DFT (PBEsol) run on GaLaF6 [#225] finished: G_Hill = 30.28 GPa, VRH Young's modulus = 81.14 GPa, elastic constant C11 = 208.2 GPa, elastic constant C12 = 22.35 GPa, elastic constant C44 = 10.90 GPa
SevenNet-l3i5 (machine-learned potential) run on Cd2Ge2PSbAs2 [#5] finished: G_Hill = 16.11 GPa, VRH Young's modulus = 43.52 GPa, highest phonon frequency at q = 0 for the cell used in the calculation = 338.9 cm^-1, Poisson's ratio ν_H in the Hill approximation = 0.351, isotropic aggregate V_P = 3.686 km s⁻¹, transverse elastic wave velocity in the polycrystal = 1.766 km s⁻¹
DFT (PBEsol) run on Ga3Y2N5 [#44] finished: G_Hill = 74.16 GPa, VRH Young's modulus = 190.2 GPa, Poisson's ratio ν_H in the Hill approximation = 0.282, isotropic aggregate V_P = 6.373 km s⁻¹, transverse elastic wave velocity in the polycrystal = 3.511 km s⁻¹
SevenNet-0 (machine-learned potential) run on Hg5SSeTe3 [#8] finished: G_Hill = 8.07 GPa, VRH Young's modulus = 22.47 GPa, highest phonon frequency at q = 0 for the cell used in the calculation = 211.4 cm^-1, Poisson's ratio ν_H in the Hill approximation = 0.393, isotropic aggregate V_P = 2.482 km s⁻¹, transverse elastic wave velocity in the polycrystal = 1.044 km s⁻¹
MACE-MPA-0 (machine-learned potential) run on Z-phase CrTaN finished: G_Hill = 122.5 GPa, VRH Young's modulus = 318.9 GPa, elastic constant C11 = 502.0 GPa, elastic constant C12 = 231.4 GPa, elastic constant C13 = 167.8 GPa, elastic constant C33 = 339.4 GPa
DFT (PBEsol) run on HgCdC4N4Se2S2 [#5] finished: G_Hill = 2.84 GPa, VRH Young's modulus = 7.14 GPa, highest phonon frequency at q = 0 for the cell used in the calculation = 2158 cm^-1, mixing energy relative to CdHgC4N4Se4 and CdHgC4N4S4 in the I-4 structure = 0.089 meV per atom, Poisson's ratio ν_H in the Hill approximation = 0.257, isotropic aggregate V_P = 1.607 km s⁻¹
DFT (PBEsol) run on Cd2KCsAs2 [#99] finished: G_Hill = 13.38 GPa, VRH Young's modulus = 33.41 GPa, elastic constant C11 = 61.52 GPa, elastic constant C12 = 9.97 GPa, elastic constant C13 = 12.25 GPa
DFT (PBEsol) run on PbCs2ClBr5 [#107] finished: G_Hill = 5.80 GPa, VRH Young's modulus = 14.82 GPa, elastic constant C11 = 20.57 GPa, elastic constant C12 = 4.99 GPa, elastic constant C13 = 8.26 GPa
GFN1-xTB (tight binding) run on GeSi9 [#160] finished: G_Hill = 44.86 GPa, VRH Young's modulus = 114.1 GPa, elastic constant C11 = 149.8 GPa, elastic constant C12 = 53.98 GPa, elastic constant C13 = 45.65 GPa, elastic constant C33 = 157.6 GPa
PET-OMat-S (machine-learned potential) run on SiWCN [P3m1] finished: G_Hill = 109.5 GPa, VRH Young's modulus = 284.9 GPa, elastic constant C11 = 422.7 GPa, elastic constant C12 = 163.4 GPa, elastic constant C13 = 132.6 GPa, elastic constant C33 = 446.7 GPa
WC run on RbCsH2Cl4 [#97] finished: G_Hill = 5.84 GPa, VRH Young's modulus = 15.11 GPa, elastic constant C11 = 19.54 GPa, elastic constant C12 = 11.79 GPa, elastic constant C13 = 7.28 GPa
DFT (PBEsol) run on Cd4BeS2Te3 [#160] finished: G_Hill = 16.78 GPa, VRH Young's modulus = 45.25 GPa, elastic constant C11 = 73.10 GPa, elastic constant C12 = 35.46 GPa, elastic constant C13 = 35.07 GPa, elastic constant C33 = 94.12 GPa
PET-MAD-S 1.6 (machine-learned potential) run on AgBa2LiSb2 [#187] finished: G_Hill = 27.46 GPa, VRH Young's modulus = 65.96 GPa, elastic constant C11 = 80.63 GPa, elastic constant C12 = 19.08 GPa, elastic constant C13 = 19.51 GPa, elastic constant C33 = 57.31 GPa
DFT (PBEsol) run on WRb3O3F3 [#146] finished: G_Hill = 12.77 GPa, VRH Young's modulus = 33.88 GPa, elastic constant C11 = 55.30 GPa, elastic constant C12 = 30.21 GPa, elastic constant C13 = 24.80 GPa
SevenNet-l3i5 (machine-learned potential) run on SnPbZnMgSe4 [#10] finished: G_Hill = 17.79 GPa, VRH Young's modulus = 48.25 GPa, Poisson's ratio ν_H in the Hill approximation = 0.356, isotropic aggregate V_P = 3.578 km s⁻¹, transverse elastic wave velocity in the polycrystal = 1.691 km s⁻¹, elastic Debye temperature θ_D = 195.3 K
PET-MAD-S 1.6 (machine-learned potential) run on In3CuIrTi3 [#174] finished: G_Hill = 57.09 GPa, VRH Young's modulus = 145.6 GPa, elastic constant C11 = 183.6 GPa, elastic constant C12 = 67.12 GPa, elastic constant C13 = 83.04 GPa, elastic constant C33 = 141.5 GPa
PET-OMat-S (machine-learned potential) run on VWSi4 [#129] finished: G_Hill = 142.0 GPa, VRH Young's modulus = 340.8 GPa, elastic constant C11 = 302.9 GPa, elastic constant C12 = 159.9 GPa, elastic constant C13 = 97.57 GPa, elastic constant C33 = 389.1 GPa
DFT (PBEsol) run on zinc cyanamide [#166] finished: G_Hill = 32.45 GPa, VRH Young's modulus = 89.54 GPa, elastic constant C11 = 157.8 GPa, elastic constant C12 = 70.89 GPa, elastic constant C13 = 86.83 GPa
PET-OMat-S (machine-learned potential) run on Tl2MgCl4 [#12] finished: G_Hill = 7.67 GPa, VRH Young's modulus = 19.18 GPa, Poisson's ratio ν_H in the Hill approximation = 0.251, isotropic aggregate V_P = 2.194 km s⁻¹, transverse elastic wave velocity in the polycrystal = 1.265 km s⁻¹, elastic Debye temperature θ_D = 137.0 K
SevenNet-0 (machine-learned potential) run on Rh2MgCa2 [#71] (remark: doubtful: it relaxed to a cell whose proportions differ from the given one's by over 8%) finished: G_Hill = 23.18 GPa, VRH Young's modulus = 63.35 GPa, Poisson's ratio ν_H in the Hill approximation = 0.367, isotropic aggregate V_P = 4.839 km s⁻¹, transverse elastic wave velocity in the polycrystal = 2.221 km s⁻¹, elastic Debye temperature θ_D = 266.2 K
SevenNet-l3i5+D3(BJ) (machine-learned potential) run on Sr4ZnS5 [I4/mmm] finished: G_Hill = 29.28 GPa, VRH Young's modulus = 74.42 GPa, elastic constant C11 = 90.30 GPa, elastic constant C12 = 44.13 GPa, elastic constant C13 = 25.80 GPa, elastic constant C33 = 115.2 GPa
HSE06 hybrid DFT run on ZrTi2B6 [R-3m] finished: G_Hill = 264.9 GPa, VRH Young's modulus = 594.7 GPa, elastic constant C11 = 659.5 GPa, elastic constant C12 = 66.54 GPa, elastic constant C13 = 111.9 GPa, elastic constant C33 = 478.1 GPa
PET-MAD-S 1.6 (machine-learned potential) run on Zn2Cd2S3Se [#25] finished: G_Hill = 22.73 GPa, VRH Young's modulus = 60.92 GPa, Poisson's ratio ν_H in the Hill approximation = 0.340, isotropic aggregate V_P = 4.434 km s⁻¹, transverse elastic wave velocity in the polycrystal = 2.183 km s⁻¹, elastic Debye temperature θ_D = 256.2 K
PET-OMAD-S (machine-learned potential) run on antiperovskite Sc3InC [Pm-3m] finished: G_Hill = 80.35 GPa, VRH Young's modulus = 189.9 GPa, elastic constant C11 = 212.2 GPa, elastic constant C12 = 43.02 GPa, elastic constant C44 = 77.66 GPa, highest phonon frequency at q = 0 for the cell used in the calculation = 528.5 cm^-1